Calculated properties

An ordered monolayer of the carboxylic acid C7H6O2 (R-COOH → RCOO* + ½ H2, R = phenyl) on clean Pd(111) (2-molecule cell, 5.09 molecules/nm²) was studied in optB88-vdW on rev-vdW-DF2 geometries (remark: not checked against measurements; r2SCAN+rVV10's magnetism here may be an artefact; noisy by about 0.05 eV), where its work function of the uncoated surface equals 5.59 eV.

Within DFT (r2SCAN), an H atom (neighbours In at 1.90 Å (which has 5 O), In at 1.97 Å (3 O); nearest O at 2.65 and 2.88 Å) at an O vacancy holding one H (charge 0; as H on metal; the missing O was bonded to 2 In and 1 Zn; nearest metals In at 1.6 Å, Zn at 2.4 Å, In at 2.4 Å, Ga at 3.0 Å and In at 3.7 Å) in amorphous InGaZnO4 of low density (4.75 g/cm³) (remark: not checked against measurements; a learned potential made the glass; it may ionize in a larger cell; this form is never the stable one in HSE06) is found to have an isotropic ¹H hyperfine coupling of 189 MHz, a principal ¹H hyperfine value (smallest in size) of 184 MHz, a principal ¹H hyperfine value (middle in size) of 185 MHz and a principal ¹H hyperfine value (largest in size) of 200 MHz.

Within RPBE on r2SCAN geometries, interstitial Os in TaN (space group P-62m) (remark: not checked against measurements; may not be converged with the cell's size) is found to have a solution energy (against bulk Os) of 8.22 eV.

the reaction MoCp2Cl2* → Mo(cyclo[CCHCHCHCH])CpCl2* + H* on Mo(110) precovered with 24.0 B per nm² (slab area 1.75 × 10⁻¹⁴ cm² per cell) was studied in r2SCAN+rVV10//rev-vdW-DF2 (remark: the same calculation in rev-vdW-DF2 missed its lab check on clean surfaces' barriers; the barrier may be too high, as the path starts above the reactants' lowest state; the search may have missed a lower arrangement of the layer; further bonds break past the saddle), where its activation barrier from the adsorbed reactant equals 1.55 eV and its energy of the transition state relative to the gas-phase reactant equals -0.57 eV.

A free-standing 1.51 nm diameter [001] nanowire of TiSi2 (space group Cmcm) (45 atoms per repeat, as Ti15Si30, 300 K, current along the wire) was studied in DFT (r2SCAN) (remark: not checked against measurements; magnetic here, unlike the bulk, perhaps spuriously), where its ballistic conductance (Fermi level shifted by -0.2 eV) equals 7.34 G₀, its ballistic conductance (Fermi level shifted by -0.1 eV) equals 7.22 G₀, its ballistic conductance (Fermi level shifted by +0.1 eV) equals 6.59 G₀ and its ballistic conductance (Fermi level shifted by +0.2 eV) equals 9.05 G₀.

An O atom (bonded to 3 Zn; to 4 Zn without the defect; 3.65 Å from the defect) at an O vacancy (charge +2; the missing O was bonded to 1 In, 1 Ga and 2 Zn; nearest metals Zn at 2.2 Å, Ga at 2.3 Å, Zn at 2.4 Å, In at 2.6 Å and Zn at 3.4 Å) in amorphous In-Ga-Zn oxide (In:Ga:Zn = 2:1:3) was studied in LAK on r2SCAN geometries (remark: such values missed their lab check; a learned potential made the glass), where its quadrupole coupling C_Q of ¹⁷O equals 1.91 MHz.

one Ni interstitial in carbon-doped oxide (SiCOH) with one in four bridges being CH2 (charge state -1, averaged over the lowest-energy site in each cell) was studied in DFT (r2SCAN) (remark: the glass is a bond-switching model), where its Bader charge of Ni equals 0.35 e and its net spin moment equals 1 μB.

Within r2SCAN+rVV10, the band of the skeletal bend at CH bonded to two C and Ru (mixed with the skeletal bend at Ru bonded to six C and N; skeletal bend at C bonded to O and Ru; the lower in wavenumber of 2 such; 2 modes per cell) at the reacting site after the step Ru(chd)(CO)3 → Ru(chd)(CO)2* + CO (chd = 1,3-cyclohexadiene) on β-Si3N4(0001) with 6.0 NH2 and 6.0 NH per nm² (1.5 nm² cell) (remark: not checked against measurements; the product may have lower forms) is found to have an infrared intensity (per cell, field normal to the surface) of 10 km/mol.

An O atom (bonded to 4 In at 2.08 to 2.25 Å) in amorphous In-Ga oxide (In:Ga = 3:1) (defect-free, quenched sample 6) was studied in r2SCAN with semicore states (remark: such values missed their lab check; a learned potential made the glass), where its quadrupole coupling C_Q of ¹⁷O equals -1.99 MHz.

Tb:HfO2 in the antipolar Pbca phase, 18.8 cation% Tb, with compensating V_O on 4.69% of O sites (no applied stress, one SQS realization with cell contents Hf26Tb6O61) was studied in r2SCAN+rVV10 (remark: not checked against measurements; a more distorted form of the stress-free antipolar phase is lower), where its shortest edge of the pseudocubic cell equals 5.080 Å, its middle edge of the pseudocubic cell equals 5.127 Å and its longest edge of the pseudocubic cell equals 5.253 Å.

Within RPBE//rev-vdW-DF2, the surface reaction O2(a) → 2 O(a) on iridium (111) precovered with 1.9 hfac per square nanometre (1.61 nm² cell, hfac: hexafluoroacetylacetonate) (remark: the clean surface's cell may differ in width) is found to have an energy of the transition state less that on the clean surface, both relative to the gas of 0.33 eV.

Within RPBE-D3//r2SCAN+rVV10, WF6 on fluorinated rutile GeO2(110) (5.6 terminal F and 5.6 bridging F per nm²) (not dissociated, surface concentration 0.93E14 cm-2) (remark: not checked against measurements; depends on the slab's thickness) is found to have an adsorption energy (negative if bound) of -0.26 eV.

A Zn atom (bonded to 4 O; 2.98 Å from the defect) at an O vacancy holding one H (charge +1; as H on metal; the missing O was bonded to 1 In and 3 Zn; nearest metals Zn at 1.8 Å, Zn at 2.0 Å, In at 2.4 Å, Zn at 2.5 Å and Zn at 3.0 Å) in a-InZnO (In:Zn = 1:3) was studied in LAK on r2SCAN geometries (remark: such values missed their lab check; a learned potential made the glass), where its quadrupole coupling C_Q of ⁶⁷Zn equals -18.0 MHz.

Within HISS, a V_O–N pair near the orthorhombic Hf0.5Zr0.5O2(100)/amorphous Al2O3 heterointerface (0.7 Å into the a-Al2O3 from interface 1) (remark: one site in one model; shallow levels aren't counted; the passivant doesn't stay bonded at the defect; the defect moves or rebonds away from this site; includes a wider rearrangement of the stack; a more oxidized form may be more stable) is found to have a stable charge with the Fermi level at the VBM of orthorhombic Hf0.5Zr0.5O2 of 5 e and a stable charge with the Fermi level at the CBM of orthorhombic Hf0.5Zr0.5O2 of -1 e.

Zr/Rh(111) (single adatom, B step, triangular microfacet) was studied in transition-state theory on RPBE with PBEsol's prefactor (remark: the same calculation in r2SCAN+rVV10 missed its lab check on barriers), where its rate per path of hopping on the terrace (25 °C) equals 6.7e+07 s⁻¹, its rate per path of hopping on the terrace (100 °C) equals 5.4e+08 s⁻¹, its rate per path of hopping on the terrace (250 °C) equals 5.9e+09 s⁻¹ and its rate per path of hopping on the terrace (400 °C) equals 2.2e+10 s⁻¹.

an intermediate of the gas-phase ligand exchange Rh(acac)(cod) + BCl3 → Rh(cod)Cl + BCl2OC(CH3)(CHC(CH3)(O)) (singlet, with both the old and the new bonds; acac: acetylacetonate, cod: 1,5-cyclooctadiene) was studied in ωB97X-D3(BJ), where its Rh-O distance (bond that the reaction breaks) equals 2.11 Å, its Rh-O Mayer bond order (bond that the reaction breaks) equals 0.31, its B-Cl distance (bond that the reaction breaks) equals 1.92 Å, its B-Cl Mayer bond order (bond that the reaction breaks) equals 0.88, its Rh-Cl distance (bond that the reaction forms) equals 2.54 Å and its Rh-Cl Mayer bond order (bond that the reaction forms) equals 0.44.